Computed values

Q: What does r2SCAN meta-GGA give for the (100) surface of barium magnesium oxide (BaMg2O3) (Cmc2_1)?
A: The surface formation energy is 0.91 J/m^2.

Task: estimate the DFT (PBEsol) result for titanium gallium carbide (Ti3GaC) (Cmcm).
Answer: density ρ 5.44 g/cm^3, formation energy with respect to competing phases -43 meV atom⁻¹ and N(EF) 0.69 per eV per atom

Task: estimate the r2SCAN meta-GGA result for a dilute Ge solute in ScZrN2 (P4/mmm).
Answer: Ge solution enthalpy 2.42 eV, enthalpy of solution of Ge at saturation 2.89 eV and relaxation volume of the Ge solute 15.4 Å^3

Task: estimate the r2SCAN+U+rVV10 result for NiGeTeO6 (P-31c).
Answer: ΔHf -1.44 eV per atom